Simulation summary

Q: What does HISS give for a thin (100)-oriented layer of GaPtMg2Sr (about 9 Å thick)?
A: The theoretical bandgap energy is 0.00 eV.